DFT results

## (001) intermetallic TiW2 surface (I4/mmm), thickness t = 4.7 Å
r2SCAN+SOC results
surface energy γ: 4.2 J/m2

## MgLaCuZn (F-43m), (110) surface, 7.3 Å film
r2SCAN results
surface energy γ: 1.0 J/m2

## (10-10) intermetallic LaPdPb surface (P-62m), thickness t = 20.1 Å
PBEsol results
surface energy γ: 1.1 J/m2

## AuZn2Ga (P4/mmm), (110) surface, 9.8 Å film
LDA results
remark: doubtful: it includes the strain energy of another functional's geometry
surface energy γ: 0.7 J/m2

## BaCu4P2 (barium copper phosphide) (C2/m), (110) face, thickness t = 3.8 Å
MS0 results
remark: doubtful: it includes the strain energy of another functional's geometry
surface energy γ: 0.9 J/m2

## (100) intermetallic WCo2Ni surface (I-4m2), thickness t = 5.3 Å
r2SCAN results
remark: doubtful
surface energy γ: 3.0 J/m2

## ZrIn2Al (I4/mmm), (100) surface, 6.2 Å film
HSE06 results
remark: doubtful: it includes the strain energy of another functional's geometry
surface energy γ: 1.4 J/m2

## (11-20) SrBeAsH surface (P3m1), thickness t = 9.9 Å
PBEsol+D3(BJ) results
remark: doubtful: it includes the strain energy of another functional's geometry
surface energy γ: 1.3 J/m2

## (10-10) intermetallic Zr2CuZn6 surface (P-3m1), thickness t = 9.3 Å
r2SCAN results
surface energy γ: 1.5 J/m2

## NaScS2 (R-3m), (11-20) surface, 5.6 Å film
r2SCAN+rVV10 results
surface energy γ: 1.1 J/m2

## Cs2SrMnBr6 (P-3m1), (10-10) surface, 6.7 Å film
PBEsol results
surface energy γ: 0.1 J/m2

## (010) CuGe2As3 surface (Cc), thickness t = 5.9 Å
r2SCAN results
surface energy γ: 0.8 J/m2

## RhCu (I41/amd), (101) surface, 9.9 Å film
r2SCAN results
surface energy γ: 2.1 J/m2

## FrCdI3 (francium cadmium iodide) (C2/m), (001) face, thickness t = 6.1 Å
HSE06 results
surface energy γ: 0.0 J/m2

## (110) intermetallic CoPtNi3 surface (I4mm), thickness t = 5.5 Å
EAM (force field) results
surface energy γ: 2.2 J/m2

## MnCoCdSi (manganese cobalt cadmium silicide) (P4mm), (110) face, thickness t = 5.8 Å
r2SCAN+rVV10 results
remark: doubtful: it includes the strain energy of another functional's geometry
surface energy γ: 1.6 J/m2

## (110) intermetallic IrRhIn2 surface (Fm-3m), thickness t = 9.1 Å
HSE06 results
remark: doubtful: it includes the strain energy of another functional's geometry
surface energy γ: 1.3 J/m2

## Hg3SeTe2 (I-4m2), (100) surface, 9.1 Å film
rSCAN results
remark: doubtful: it includes the strain energy of another functional's geometry
surface energy γ: 0.1 J/m2

## RbLaS2 (rubidium lanthanum sulfide) (R-3m), (11-20) face, thickness t = 6.4 Å
PBEsol results
surface energy γ: 0.7 J/m2

## (110) Al2SbBi surface (I-42d), thickness t = 4.4 Å
r2SCAN results
surface energy γ: 0.5 J/m2

## Nb8Mn (I4/mmm), (100) surface, 19.3 Å film
r2SCAN results
surface energy γ: 2.4 J/m2

## (10-11) intermetallic Co2PdNi2 surface (R-3m), thickness t = 8.8 Å
r2SCAN+rVV10 results
remark: doubtful: it includes the strain energy of another functional's geometry
surface energy γ: 2.4 J/m2

## (010) intermetallic AuCu4 surface (Immm), thickness t = 3.5 Å
PBEsol results
surface energy γ: 1.7 J/m2
measured: Cu0.8Au0.2 (alloy): mean surface energy = 1.16 J/m² (1123 K)

## PdWP2 (palladium tungsten phosphide) (P6_3/mmc), (11-20) face, thickness t = 8.5 Å
r2SCAN+SOC results
remark: doubtful: it includes the strain energy of another functional's geometry
surface energy γ: 1.8 J/m2